DFT results

| Formula | System | Method | Remark | Result |
|---|---|---|---|---|
| α-cristobalite SiO₂(101) surface with 4.9 single silanol groups per nm² | band of the Hf-Cl stretch of Cl bonded to Hf (2 modes per cell) at the reacting site after the step O-HfCl3* + tBuOH → O-HfCl2(OtBu)* + HCl (earlier: HfCl4 binds at O-H and loses Cl as HCl), simulation cell of 1.6 nm² | DFT (PBEsol) | not checked against measurements; the product may have lower forms; less sure, as it couples to atoms that were held | IR intensity per cell with the field normal to the surface 27 km/mol |
| clean Si(001)-(2×1) surface | band of the symmetric Si-Cl stretch of Cl bonded to Si (mixed with the motion of the slab's own bonds; Ge-Si stretch of Si bonded to three Cl and Ge; the lower in wavenumber of 2 such; one mode per cell) at the reacting site after the step SiHCl3(g) → SiCl3* + H* (at the two atoms of one dimer (bare Si and bare Ge)), simulation cell of 2.4 nm² | DFT (PBEsol) | not checked against measurements; the product may have lower forms; less sure, as it couples to atoms that were held; rough, from few k-points | IR band intensity per simulation cell (sum over both field directions parallel to the surface) 2.9 km/mol |
| a-InGaZnO₄ with 6.9 surface OH sites per nm² | band of the antisymmetric C-H stretch of CH3 bonded to Sn (4 modes per cell) at the reacting site after the step O-SnMe3* + H2O → O-SnMe2(OH)* + CH4 (earlier: SnMe4 binds at O-H and loses Me as CH4), simulation cell of 1.2 nm² | rev-vdW-DF2 | not checked against measurements; one small patch, and a learned potential made the glass; the product may have lower forms | IR intensity per cell with the field normal to the surface 2.1 km/mol |
| amorphous Si3N4 with 4.3 NH2 and 4.3 NH per nm² | band of the Si-N stretch of NH bonded to Hf and two Si (one mode per cell) at the reacting site after the step N-H* + Hf(NMe2)4 → N-Hf(NMe2)3* + HNMe2, 1.2 nm² cell | DFT (PBEsol) | not checked against measurements; one small patch, and a learned potential made the glass; the product may have lower forms; rough, from few k-points | IR band intensity per simulation cell (sum over both field directions parallel to the surface) 390 km/mol |